DFT results

Compound; Space group; System; Theory; Remark; Result
monoclinic Ta₄CO; C2/m, no. 12; lattice parameters set to Ta₄CN values; GGA-PBEsol; -; density of states within about 0.2 eV of the Fermi level 0.447 states/eV per atom
wolframite-type InVO₄; -; (100) biaxial strain, ε = +0.75%; r²SCAN; -; "lowest optical phonon at the zone centre (negative if imaginary) 89.37 cm⁻¹; mean electronic relative permittivity 6.158; long-wavelength refractive index (mean over directions) 2.482"
B2NP; P-4m2; +1% biaxial strain in the (001) plane; r²SCAN; -; "lattice constant a 2.931 Å; lattice constant c 4.118 Å; density 3.126 g/cm³; mean distance to the nearest neighbour 1.748 Å; shortest distance from N to its first shell of neighbours 1.700 Å; longest distance from N to its first shell of neighbours 1.700 Å"
rhombohedral Sc₂In₂N; R3̄m, no. 166; -; GGA-PBEsol; -; "elastic constant C33 218.9 GPa; elastic constant C44 6.02 GPa; Drude plasma energy (mean over directions) 4.993 eV; Drude plasma energy (in the basal plane) 5.876 eV; Drude plasma energy (along c) 2.400 eV; resistivity times mean free path, ρλ (mean over directions) 12.29 10⁻¹⁶ Ω m²"
hexagonal ScPdAg; P6₃/mmc, no. 194; -; GGA-PBEsol; -; resistivity times mean free path, ρλ (along c) 13.73 10⁻¹⁶ Ω m²
orthorhombic Zn₃STe₂; Cmc2₁, no. 36; -; PET-OMAD-S (machine-learned potential); -; energy of formation -0.52 eV/atom
monoclinic Cd₃ZnSe₃Te; Cm, no. 8; -; MACE-MPA-0 (machine-learned potential); -; volume 30.1 Å³/atom
tetragonal ScHfV₂P₂; I4mm, no. 107; -; r²SCAN; -; "density 7.103 g/cm³; mean distance to the nearest neighbour 2.562 Å; lattice constant a 3.622 Å; lattice constant c 13.80 Å; mean distance from the Hf site to its 13 nearest neighbours 2.962 Å"
rhombohedral Ga₄Al₃P₃Sb₄; R3m, no. 160; shear strain of +6.75% between the [0001] and [11̄00] directions; GGA-PBEsol; -; lowest optical phonon at the zone centre (negative if imaginary) 28.04 cm⁻¹
monoclinic NbWTiC₃; Cm, no. 8; -; GGA-PBEsol; doubtful; "electron-phonon coupling constant λ 1.520; electrons' mean free path at 300 K 1.118 nm"
monoclinic ScBiSe₃; P2₁/m, no. 11; -; GGA-PBEsol; -; "hole mass (harmonic mean over directions) 0.462 m_e; shear modulus (Hill average) 14.15 GPa; Young's modulus (Hill average) 36.37 GPa; Poisson's ratio (Hill average) 0.285; longitudinal speed of sound in a polycrystal 2.799 km/s"
hexagonal ordered Ga₀.₈₇₅Al₀.₁₂₅; P6̄m2, no. 187; -; WC; doubtful: it includes the strain energy of another functional's geometry; energy of formation 0.02 eV/atom
monoclinic CoInO₄; P2₁/c, no. 14; -; HSE; -; volume 10.2 Å³/atom
orthorhombic Cd₃HgSSe₃; Amm2, no. 38; -; SG4; -; energy of formation -0.43 eV/atom
rhombohedral ordered Mg₀.₅Cd₀.₅S; R3m, no. 160; -; GGA-PBEsol; doubtful; lattice thermal conductivity along the c axis at 300 K 8.739 W/(m K)
LuScNb2O8; Cm; on the lattice of LuAlNb2O8; r²SCAN+D3(BJ)-ATM; -; calculated smallest direct gap 3.926 eV
tetragonal KLaTi₂O₆; P4/mmm, no. 123; -; DD-r²SCANH; -; calculated band gap 3.59 eV
trigonal HfTiVN₃; P3m1, no. 156; -; r²SCAN+SOC; -; density of states within about 0.2 eV of the Fermi level 0.495 states/eV per atom
tetragonal TaAu₄; I4/m, no. 87; -; r²SCAN; -; "lattice constant a 6.396 Å; lattice constant c 4.229 Å; density 18.60 g/cm³; mean distance to the nearest neighbour 2.835 Å; mean distance from Ta to its 12 nearest neighbours 2.889 Å"
orthorhombic VRh₂; Cmcm, no. 63; -; SevenNet-0 (machine-learned potential); without LO-TO splitting; top optical phonon 249 cm-1
orthorhombic NbW₂Mo₃; Amm2, no. 38; -; PET-OMAD-S (machine-learned potential); -; lowest optical phonon at the zone centre (negative if imaginary) 121.3 cm⁻¹
tetragonal K₂CaCdSb₂; P4̄m2, no. 115; -; GGA-PBEsol; doubtful; static permittivity 13.9
cubic Ti₃Sn; Pm3̄m, no. 221; -0.5% axial strain in the [111] direction; HSE; -; volume 17.8 Å³/atom
monoclinic Hg₂Cd₂Se₃Te; Pm, no. 6; (100) biaxial strain, ε = -1.5%; GGA-PBEsol; -; "energy relative to the unstrained cell 3.365 meV/atom; mean in-plane stress, positive in tension -1.210 GPa"